Computed values

Within ωB97X-D3(BJ), the pre-reaction complex of the gas-phase ligand exchange TiHF$_3$ + BH$_3$ → TiH$_2$F$_2$ + BH$_2$F (singlet state) is found to have a H-B MBO (additional reactant–reactant bond) of 0.71 and a Hirshfeld partial charge summed over the first reactant's atoms of 0.10 e.